[RPBE//rev-vdW-DF2] Ir(C2H4)Cp adsorbed on Ir(100) (remark: the same calculation in rev-vdW-DF2 missed its lab check; an adsorbate's ring lies on the surface, and has nearly left its metal): formation energy (against Ir(s), CH4(g) and H2(g)) = 7.38 eV
[binary-encounter-Bethe (BEB) theory on Hartree-Fock orbitals with an ωB97M-V threshold] gaseous NbF5(NCMe), name: (acetonitrile)pentafluoroniobium (remark: not checked against measurements; its ionization threshold is unsure): total electron-impact ionization cross section at 200 eV = 11.9 Å², total electron-impact ionization cross section at 500 eV = 7.78 Å², total electron-impact ionization cross section at 1000 eV = 4.94 Å²
[TASK on r²SCAN geometries] F-43m SiGe containing 7.3×10²⁰ cm⁻³ of Cd_Si defects (3.12% of Si sites), ordered alloy, neutral dopants in a periodic supercell, undoped r2SCAN lattice parameters, without SOC (remark: not checked against measurements; its carriers are neither clearly free nor bound): energy of the conduction valley at L relative to the band edge (undoped host) = 0.541 eV, change on doping in the energy of the conduction valley at L relative to the band edge = 0.017 eV
[hybrid DFT (HSE06)] 3C-SiC in F-43m, Cr on the Si site (Cr_{Si}), 3C polytype, charge 0, spin 1, about Td symmetry, nucleus: Si with 4 C at 1.89 Å, 5.34 Å from the atom with the most spin, mean of 12 alike (remark: the isotropic part lacks core polarization): principal ²⁹Si hyperfine value (smallest in size) = -0.32 MHz, principal ²⁹Si hyperfine value (middle in size) = -0.34 MHz, principal ²⁹Si hyperfine value (largest in size) = -0.60 MHz
[harmonic transition-state theory on r²SCAN+rVV10//rev-vdW-DF2] SiH2I2(ads) → SiHI2(ads) + H(ads) on Si-terminated PtSi(011), axes b < a < c, at an Cl precoverage of 6.3 nm⁻², surface cell area 1.58 nm² (remark: the same calculation in rev-vdW-DF2 missed its lab check on clean surfaces' barriers; the surface itself rearranges): log10 of the forward rate constant in s⁻¹ (200 °C) = -1.2, log10 of the forward rate constant in s⁻¹ (300 °C) = 1.1, log10 of the forward rate constant in s⁻¹ (400 °C) = 2.7, log10 of the backward rate constant in s⁻¹ (300 °C, per site at unit coverages) = 3.6, log10 of the reaction probability per collision from the gas (300 °C, if the layer doesn't block it) = -13.3
[rev-vdW-DF2] AlCl3 adsorbed on Al-terminated Al3Ti(110) precovered with 15.0 F per nm², surface cell area 1.4 nm² (remark: the surface itself rearranges; the layer rearranges into a lower form than its reference; an adsorbed state may be short-lived; may include a further rebuilding of the surface): net Bader charge on the adsorbate = 0.02 e, work function change on adsorption = 1.17 eV, highest harmonic wavenumber of the adsorbate = 554 cm-1
[RPBE on r²SCAN geometries] RhSi in Pnma, Sc on Si's site, rich limits set by the pure elements or spontaneous vacancies, ignoring other compounds (remark: not checked against measurements): solution energy (Rh-rich, Sc from bulk Sc) = -0.70 eV, solution energy (Si-rich, Sc from bulk Sc) = 0.88 eV
[RPBE//rev-vdW-DF2] splitting of surface-bound SiH3Cl into adsorbed SiH3 and one chlorine adatom on the silicon-terminated (10-12) face of NbSi2 precovered with 6.5 bromine atoms per square nanometer, surface cell area 1.53 nm² (remark: the surface itself rearranges; only an estimate, as no saddle converged; it binds differently on the clean surface): energy of the transition state less that on the clean surface, both relative to the gas = 1.82 eV
[r²SCAN molecular dynamics] GaN(0001), with three Cl for every four top Ga atoms, one impact of a neutral 50 eV Ar atom, incident along the normal, on a line that passes 1.65 Å from Cl 1.8 Å above the top and 1.91 Å from Cl 1.8 Å above the top, slab at 0 K, depths below the host's highest atom, negative above it (remark: the total energy wasn't well conserved; one trajectory, not a mean): gain in potential energy (at 0.8 fs) = -0.02 eV, gain in potential energy (at 5 fs) = 0.08 eV, gain in potential energy (at 9.2 fs) = 0.91 eV, gain in potential energy (at 13.5 fs) = 4.27 eV, gain in potential energy (at 18 fs) = 10.58 eV, gain in potential energy (at 22.9 fs) = 12.57 eV
[rev-vdW-DF2] decomposition CH3CHCH2N(CH3)CH3* → CH3CHCH2* + N(CH3)2* on θ-CuAl2(101) with Al/Cu termination: C-N distance in the transition state (breaking bond) = 2.23 Å, magnitude of the transition state's imaginary frequency (rigid slab) = 298 cm-1, net Bader charge on the adsorbate in the transition state = -0.67 e, zero-point correction to the forward barrier = -0.14 eV
[transition-state theory on r²SCAN+rVV10] fluorinated w-ZnO(10-10) (11.9 F/nm²), ligand transfer F* + CH3COCl → Cl* + CH3COF, which hands Cl to a top Zn atom (originally bonded to 4 F and 1 O), 1.34 nm² surface cell (remark: this method missed its lab check on barriers; a higher saddle may lie on the way; other bonds change too; the barrier may be largely the molecule's release from another site; the surface is metastable, as it has a lower form): log10 of the rate constant of crossing the barrier in s⁻¹ (from the adsorbed state, 150 °C) = 9.8, log10 of the rate constant of crossing the barrier in s⁻¹ (from the adsorbed state, 250 °C) = 10.3, log10 of the rate constant of crossing the barrier in s⁻¹ (from the adsorbed state, 350 °C) = 10.6
[r²SCAN+rVV10//rev-vdW-DF2] CHNH2* dissociation to NH2* + CH* on Ni2Al3(10-11)-Al (remark: not checked against measurements): reaction energy (each species adsorbed separately) = -2.39 eV
[r²SCAN+rVV10] rutile SnO2(110), hydroxylated with 4.7 terminal OH/nm² and 4.7 bridging OH/nm², reaction OH* + tBuOH → OtBu* + H2O (surface group's replacement), 1.29 nm² surface cell (remark: sensitive to the slab's thickness): length of the new Sn-O bond in the product = 2.04 Å
[rev-vdW-DF2] bare Ag(111), band of the symmetric N-C stretch of CH3 bonded to N (one mode per cell) at the reacting site after the step SiMe3(NMe2) → SiMe3* + NMe2*, 1.2 nm² cell (remark: such values missed their lab check in r2SCAN+rVV10; the product may have lower forms): harmonic wavenumber = 898 cm-1
[HSE06 ΔSCF on r²SCAN geometries] low-density amorphous InGaZnO4 (5.53 g/cm³), nearest metal to an H on metal at an O vacancy holding one H (charge -1; with two electrons trapped on metals) (remark: not checked against measurements; a learned potential made the glass; most sites may ionize in a larger cell; some sites include a lasting rearrangement of the glass; most sites are probably less stable than at charge +1): scatter (1σ) of the core-level Zn 2p binding-energy shift (over 8 sites where that is Zn) = 0.25 eV
[ωB97M-V/SMD//B3LYP-D4] aqueous cleavage of the Sn-O bond of Sn(OH)3-OIn(OH)2(H2O) (a cluster model of an oxide of In, Ga, Zn or Sn, such as IGZO or ITO) by acid hydrolysis with H3O⁺, hydrolysis in 1 M etchant with 3 extra explicit solvent waters (remark: this method missed its lab check; includes the metal's uptake of water; the metal may hold too few waters; forms with a further bridge, which can be much lower, were left out): electronic energy of the reactant complex relative to the separated reactants = -199.3 kJ/mol, electronic energy of the transition state relative to the separated reactants (Sn-O breaks and H transfer) = -145.4 kJ/mol, electronic energy of the product complex relative to the separated reactants = -169.6 kJ/mol
[hybrid DFT (HSE06)] an O vacancy with added F near the interface of SiO2 on the polar faces of 4H-SiC, 2.6 Å into the amorphous SiO2 from interface 1, the Si face, (0001), of 4H-SiC against SiO2 (remark: one site in one model; the passivant doesn't stay bonded at the defect): net spin moment (charge state -1) = 0.00 μB, length of the F atom's shortest bond, to Si (charge state -1) = 1.605 Å, intrinsic atomic orbital (IAO) charge of the F atom (charge state -1) = -0.53 e
[r²SCAN+rVV10//rev-vdW-DF2] SiCl4(ads) → SiCl3(ads) + Cl(ads) on acac-precovered (2.6 nm⁻²) Co/Si-terminated CoSi(100), 1.56 nm² cell, acac: acetylacetonate (remark: the same calculation in rev-vdW-DF2 missed its lab check on clean surfaces' barriers; the slab's lower magnetic state isn't used): activation barrier from the adsorbed reactant = 1.75 eV, energy of the transition state relative to the gas-phase reactant = 1.30 eV
[HSE06 ΔSCF] HfO2-covered Si(001), O atom (bonded to 2 Hf at 1.97 Å with an angle of 148°; 1.0 Å from the defect's centre; 2.6 Å into the amorphous HfO2 from the interface) at an O vacancy (charge +2; 2.7 Å into the amorphous HfO2 from the interface) in a stack (remark: atoms' shifts narrowly missed their lab check; one small model of the interface; includes a wider rearrangement of the stack; atoms move off their sites): core-level O 1s binding-energy shift (relative to the same atom without the defect) = 0.47 eV
[DFT (r2SCAN)] P-4m2 phase of GaAlAs2 in which cadmium substitutes for 12.5% of the gallium atoms (1.4×10²¹ dopants per cm³), ordered alloy, neutral dopants in a periodic supercell, undoped r2SCAN lattice parameters, without SOC (remark: not checked against measurements): shift on doping of the lowest level into which the conduction band edge splits = 0.068 eV, spectral weight of the lowest level into which the conduction band edge splits = 49 %, shift on doping of the second-lowest level into which the conduction band edge splits = 0.358 eV, spectral weight of the second-lowest level into which the conduction band edge splits = 41 %
[optB88-vdW//rev-vdW-DF2] MoOCl adsorbed on Si-terminated Mo3Si(110) precovered with 8.9 O per nm², surface cell area 1.35 nm² (remark: the same calculation in rev-vdW-DF2 missed its lab check on clean surfaces; the surface itself rearranges; the layer rearranges into a higher form than its reference, and a lower one may exist; the layer has a lower arrangement that the search missed): adsorption energy (negative if bound) = -4.92 eV, change in adsorption energy from the clean surface (positive if weaker) = 0.16 eV
[transition-state theory on rev-vdW-DF2 on r²SCAN+rVV10 geometries] one Cl atom on free-standing graphene with a divacancy whose 4 rim atoms are replaced by N and O in turn (remark: not checked against measurements; bonds of the sheet break open; the atom probably desorbs more easily than it passes; rough, by a factor of ten or more; no tunnelling): log10 of the rate of crossing the barrier through the sheet in s⁻¹ (from where it lands, 25 °C) = -31.2, log10 of the rate of crossing the barrier through the sheet in s⁻¹ (from where it lands, 400 °C) = -7.0
[DFT-LDA] layered hexagonal (held flat) AlN with Mg on 12.5% of the cation sites and Zr on 12.5% of the cation sites, with the dopants filling adjacent basal planes in turn, relaxed lattice, Al36Mg6Zr6N48 simulation cell (remark: not checked against measurements): energy relative to the wurtzite phase = 130.3 meV per formula unit
[one-shot HSE06 on r²SCAN+rVV10 orbitals and geometries] free-standing (100) slab of tetragonal (P42/nmc) Hf0.5Zr0.5O2 with 8 cation layers, orientation given in the axes of a 3.6 × 3.6 × 5.2 Å cell, Hf planes alternating with Zr planes, 1 H2O per surface, in-plane cell area 37 Å² (remark: not checked against measurements; it may have no barrier to the lower form; sensitive to the arrangement of H; only metastable; the k-mesh can miss a band edge): electron affinity (from the bulk band edge, mean of both faces) = 1.47 eV